Simulation summary

When K2Li2SeTe (space group P4mm) is calculated with HSE, the computed smallest direct gap is 3.239 eV, the shear modulus (Hill average) is 14.39 GPa, the Young's modulus (Hill average) is 35.69 GPa, the elastic constant C11 is 46.06 GPa, the elastic constant C12 is 9.11 GPa and the elastic constant C13 is 15.15 GPa.